{"compound": "disordered RuO2 layer on Ru(0001), with 3.8 OH per nm² (a model of ruthenium's native oxide)", "system": "reaction O-H* + Ru(EtCp)2 → O-Ru(EtCp)* + EtCpH (Ru(EtCp)2 = bis(ethylcyclopentadienyl)ruthenium) at a full inhibitor layer of bis(dimethylamino)dimethylsilane (bound by SiMe2(NMe2)2 + H* → SiC4H12N* + C2H7N; 1.9 per nm²), 1.57 nm² cell", "method": "optB88-vdW//r²SCAN+rVV10", "remark": "not checked against measurements; its electronic state is in doubt; one patch of a glass that a learned potential made", "ΔE_rxn (separated reactants → separated products) [eV]": 1.10}